First-principles data

- AgHSe (Aem2), (100) plane strained biaxially by +2%: r2SCAN+D3(BJ) lowest optical-branch frequency at the BZ center (negative for an imaginary mode) 47.94 1/cm
- MoGeO₂ (C2/m), (010) plane strained biaxially by -2%: DFT (LDA) lowest optical-branch frequency at the BZ center (negative for an imaginary mode) 72.93 1/cm